interstitial Cl in amorphous InGaZnO4 of low density (5.24 g/cm³), at a site where it rests at charge -1 as a chloride ion, with Cl bonded to Zn at 2.47 Å, In at 2.64 Å, In at 2.71 Å, Fermi level at the conduction band minimum, against ½Cl2 by DFT-HSE06 (remark: a learned potential made the glass; not checked against measurements; one site in one model) → charged-state formation energy (q = -1) -1.43 eV
α-quartz silicon(IV) oxide [P3₂21], point defect S_O, global-minimum configuration found for each charge state by DFT-HSE06 (remark: not checked against measurements) → formation energy relative to the unstrained crystal at -1.5% hydrostatic volume strain, defect charge 0 62 meV, formation energy relative to the unstrained crystal at +1.5% hydrostatic volume strain, defect charge 0 -58 meV, formation energy at -2% (001) biaxial strain relative to the unstrained crystal, q = 0 164 meV, formation energy at +2% (001) biaxial strain relative to the unstrained crystal, q = 0 -149 meV, change in defect formation energy at -1% strain under uniaxial stress along [100] for charge state 0, most favorable orientation 24 meV, change in defect formation energy at +1% strain under uniaxial stress along [100] for charge state 0, most favorable orientation -58 meV
w-GaN:Gd with Gd at 16.7% of cation sites, (0001) thin film under +3% biaxial strain, one quasirandom Ga₄₀Gd₈N₄₈ supercell by r2SCAN+rVV10 → crystallographic density 6.379 g cm⁻³, effective polar-mode frequency perpendicular to the c-axis 472 cm-1, effective frequency of polar phonons polarized along c 428 cm-1
2-atom Al cluster on Ru(0001), with a full layer of H in fcc hollows by r2SCAN+rVV10 (remark: this method missed its lab check; reactions weren't searched for, so a lower one may exist) → ΔE (surface-bond-breaking vs lowest-energy intact configuration) -0.24 eV
the gas-phase reaction NbCl4(OSiMe3) → NbCl4 + OSiMe3 by CCSD(T)//PBE0-D3(BJ) (remark: not checked against measurements) → bond strength as the dissociation enthalpy at T = 298 K 403.3 kJ mol⁻¹
indium monophosphide, point defect As_In, defects of charge +2, ignoring scattering from mobile carriers by PBEsol (partly with r2SCAN force constants) + T-matrix and Boltzmann transport (remark: the same calculation in r2SCAN missed its lab check on dopants that give free carriers; the defect's scattering is probably a little low) → lattice contribution to the thermal conductivity at 300 K with 1 × 10¹⁷ defects per cm³ 51.0 W m-1 K-1, κ_lat(300 K) at a defect concentration of 1×10¹⁸ cm⁻³ 50.3 W m-1 K-1, phonon contribution to the thermal conductivity at 300 K with 1 × 10¹⁹ defects per cm³ 44.5 W m-1 K-1, kph (300 K, defect conc. 1e20 cm⁻³) 27.6 W m-1 K-1, κL at 300 K with 1 × 10²¹ defects/cm³ 13.6 W m-1 K-1
a free-standing (111) film of 5 cation layers cut from monoclinic (P21/c) HfO2, with 3 HCl taken up on each face per 49 Å² cell by r2SCAN+rVV10 (remark: not checked against measurements) → longitudinal surface stress along the 7.26 Å edge of the surface cell (negative if compressive) -0.03 N/m, τ⊥ (surface stress normal to the 7.26 Å cell edge, tension positive) -0.61 N/m, absolute off-diagonal component of the surface stress tensor, with one axis along the 7.26 Å cell edge 1.18 N/m
In-Ga-O in the amorphous phase (In:Ga at. ratio 1:1), Ga atom (bonded to 4 O; 2.77 Å from the defect) at interstitial H (charge -1; as a hydroxyl; nearest metals In at 2.6 Å, In at 2.7 Å, Ga at 2.8 Å, In at 2.8 Å and In at 3.0 Å) by HSE06 on r2SCAN geometries (remark: such values missed their lab check; a learned potential made the glass; the structure isn't a minimum in HSE06; metals trap two of the electrons, and in HSE06 such forms are almost never as stable as charge +1; includes a lasting rearrangement of the glass) → C_Q(⁷¹Ga) 12.8 MHz